DFT results

formula & space group & system & theory & result & observed \\
\hline
rhombohedral Zn2HgBe2Se5 & R3m, No. 160 & under uniaxial strain of +1.5% in the [11-20] direction & EV93 & hole eff. mass (directional harmonic avg.) 0.548 m_0 & - \\
tetragonal Tl2Ni2PtIrTi2 & P-4m2, No. 115 & - & HSE06 & enthalpy of formation -0.3 eV/atom & - \\
tetragonal CdCoRuV & P4mm, No. 99 & - & mBEEF & near-Fermi-level density of states (DOS, window half-width ≈ 0.2 eV) 0.489 states/eV per atom & - \\
moissanite-6H (SiC) & - & strained +3.6% in shear between [11-20] and [1-100] & TM & hole eff. mass (directional harmonic avg.) 0.666 m_0; total energy per atom referenced to zero strain 7.915 meV atom⁻¹; shearing stress (τ) 6.873 GPa & unstrained SiC (6H, P63mc): hole mass 1 m_e \\